Calculated properties

Crystal; Space group; Case; Method; Result
InGa7Se6S2; P3m1; -2% uniaxial strain along [11-20]; r2SCAN+D3(BJ); "E(ε) − E(0) 2.960 meV atom⁻¹; stress along the uniaxial loading direction (positive for tension) -1.981 GPa"
CaC2-type BaO2; -; strained +2.4% in shear between [001] and [110]; DFT (PBEsol); "E(ε) − E(0) 0.895 meV atom⁻¹; shear stress 0.746 GPa"
PdPtH6; R-3, #148; biaxially strained by +1.6% in the (10-10) plane, cell otherwise fixed; SevenNet-l3i5 (machine-learned potential); "E(ε) − E(0) 1.822 meV atom⁻¹; average in-plane stress (tensile positive) 2.046 GPa"
SrNbNO2; I4cm; +0.5% uniaxial strain along [110]; r2SCAN+rVV10; "E(ε) − E(0) 0.265 meV atom⁻¹; stress along the uniaxial loading direction (positive for tension) 1.279 GPa"